crystal	symmetry	case	theory	remark	EA [eV]
GaInAsBi	R3m	(11-20) surface, 8.9 Å film	DFT-PBE	-	3.9
orthorhombic HfSnO₄	Cmmm	(010)-oriented surface, 6.8 Å film	DFT (LDA)	-	5.3
ordered In₀.₅Ga₀.₅Se	-	2D form	DFT (LDA)	doubtful	4.5
monoclinic ordered Hf₀.₅Zr₀.₅O₂	P2₁/m	(010)-oriented surface, 7.1 Å film	DFT-HSE06	-	1.6